| Formula | Symmetry | System | Method | Remark | Result | experiment |
|---|---|---|---|---|---|---|
| K2PdS2 | Immm, No. 71 | - | GGA-PBEsol | - | atomic volume 23.6 Å3/atom | - |
| LaHBr2 | R3m | - | vdW-DF-cx | - | atomic volume 25.2 Å3/atom | - |
| SrCu9Zn4 | I4/mcm, No. 140 | - | r²SCAN | - | formation energy per atom -0.12 eV per atom | - |
| InAl4N5 | I-4m2 | - | r²SCAN | - | formation energy per atom -1.26 eV per atom | - |
| TiVO3 | R-3, No. 148 | - | r²SCAN | - | mass per unit volume 4.74 g/cc; energy above the convex hull of competing phases -29 meV atom⁻¹; cohesive energy (E_coh) 6.56 eV per atom | - |
| K2(NO3)(N3) | P-421m, No. 113 | - | HSE06 | - | computed E_gap 3.33 eV | - |
| CaY7N8 | Fm-3m | spin-orbit: if heavy | anisotropic Eliashberg theory in r2SCAN | - | anisotropic Eliashberg Tc (r2SCAN, with any spin-orbit correction) 0.0 K | - |
| AgBiTe2 | R3m, No. 160 | - | r²SCAN | - | formation energy per atom -0.17 eV per atom | - |
| MoRuSi | F-43m, No. 216 | - | r2SCAN+rVV10 | - | bulk modulus B 231 GPa | - |
| cinnabar HgTe | - | temperature: 300 | Boltzmann equation in r2SCAN+rVV10 | - | r2SCAN Boltzmann-equation mean phonon linewidth relative to frequency at 300 K 9.12 % | - |
| PbI2 | P63/mmc, No. 194 | - | HSE06+D3 | - | magnetization M 0.00 Bohr magnetons per atom | - |
| Ac2O2Te5 | Cmcm | - | r²SCAN | - | width of the transparency window above the lowest plasmon 0.18 eV; width of the photon-energy range with indefinite permittivity 3.09 eV; C* value in CIELAB colour space 2; perceptual lightness L* 87; redness (a*) -1; CIELAB b* 2 | - |
| ordered Ga0.25Al0.75As | P3m1, No. 156 | - | r²SCAN | - | bulk modulus B 75 GPa | - |
| ZrI2 | R-3m | - | r2SCAN+rVV10 | - | mass per unit volume 6.17 g/cc; energy above the convex hull of competing phases 25 meV atom⁻¹; cohesive energy (E_coh) 3.99 eV per atom | - |
| OsSiTe | P21/c | - | HSE06, on the structure from r2SCAN+rVV10, of the electrons alone, at long wavelengths | - | birefringence at the HSE06 level 0.383; n_HSE06 3.917 | - |
| LaPd4Au7Hg | Imm2, No. 44 | - | r²SCAN | - | mass per unit volume 14.69 g/cc; energy above the convex hull of competing phases 30 meV atom⁻¹; cohesive energy (E_coh) 3.80 eV per atom; density of states at the Fermi level 0.33 per eV per atom | - |
| BiSc4Si2O4 | I4/mmm, No. 139 | - | r²SCAN | - | shear modulus μ 44 GPa; Young's modulus 114 GPa | - |
| InAs | P42/mnm, No. 136 | - | r2SCAN+rVV10 | - | computed E_gap 0.26 eV | InAs (F-43m): band gap 0.35 eV (298 K) |
| Be2B2O5 | C2, No. 5 | - | r²SCAN | - | mass per unit volume 3.21 g/cc; energy above the convex hull of competing phases 111 meV atom⁻¹; cohesive energy (E_coh) 6.45 eV per atom | - |
| Li4CuAgSb2 | Pmma, No. 51 | - | r2SCAN+rVV10 | - | atomic volume 18.9 Å3/atom | - |
| LiLaTi2Te6 | Cmc21 | - | r²SCAN | - | atomic volume 31.5 Å3/atom | - |
| NdRhSn | P-62m | - | r²SCAN | - | spin polarization of the current (negative for minority spin) 0.00 %; lowest plasma frequency ωp along any direction 2.67 eV; maximum directional plasma frequency ωp,max 3.30 eV; resistivity × mean free path (ρλ) 19.8 10⁻¹⁶ Ω m²; resistivity times electron mean free path along the axis where the product is smallest 15.2 10⁻¹⁶ Ω m²; highest ρλ among the transport axes 23.4 10⁻¹⁶ Ω m² | - |
| BaNb3S6 | P-62m | - | r2SCAN, from the Fermi surface | - | average plasma frequency 1.98 eV | - |
| EuTa2WS6 | P-6, No. 174 | temperature: 300 | r²SCAN | without scattering by spins | maximum directional lattice thermal conductivity at 300 K from the Boltzmann transport equation with r2SCAN 17.11 W/mK; isotopically pure average lattice thermal conductivity at 300 K (r2SCAN, BTE) 13.09 W/mK; aa component of the lattice thermal conductivity tensor at 300 K (BTE with r2SCAN force constants) 17.11 W/mK; lattice thermal conductivity along the b axis at 300 K (BTE, r2SCAN) 17.11 W/mK; c-axis phonon thermal conductivity κph at T = 300 K (Boltzmann transport equation, r²SCAN meta-GGA) 4.09 W/mK | - |